Calculated properties

## Ag2TeI6 in P-31m
r²SCAN+D4 results
heat of formation: -0.20 eV/atom

## LaY2Si in R-3m
DFT (PBEsol) results
heat of formation: -0.21 eV/atom

## Cu5P2 in Ibam
DFT (r2SCAN) results
heat of formation: -0.03 eV/atom

## BaBiBr in P4/nmm
DFT (r2SCAN) results
heat of formation: -1.69 eV/atom

## RbYMo2O8 in Pbcn
DFT (r2SCAN) results
heat of formation: -2.64 eV/atom

## CaPr2Cu4P4 in P-3m1
DFT (r2SCAN) results
heat of formation: -0.96 eV/atom

## Li3Zn in P-4m2
DFT (r2SCAN) results
heat of formation: -0.09 eV/atom

## Y3CuO6 in Cmmm
r²SCAN+rVV10 results
heat of formation: -3.09 eV/atom

## LuPd2Au in I-4m2
DFT (r2SCAN) results
heat of formation: -0.87 eV/atom

## NdIrPt2Be2 in Cmmm
r²SCAN+rVV10 results
heat of formation: -0.92 eV/atom

## RbK3S3Cl2 in Pmn21
r²SCAN+rVV10 results
heat of formation: -1.49 eV/atom

## ordered Zr0.5Ti0.5Os in P4/mmm
DFT (r2SCAN) results
heat of formation: -0.67 eV/atom

## Mg2CdP2 in P-3m1
DFT (r2SCAN) results
heat of formation: -0.52 eV/atom

## KTa3S6 in P-62m
vdW-DF-cx results
heat of formation: -1.28 eV/atom

## TlI-type stannous sulfide
rev-vdW-DF2 results
heat of formation: -0.53 eV/atom
experimental value: SnS (Pnma): formation enthalpy -100 kJ/mol (298 K)

## CuCdGeSi2As5 in P1
hybrid DFT (HSE06) results
heat of formation: -0.11 eV/atom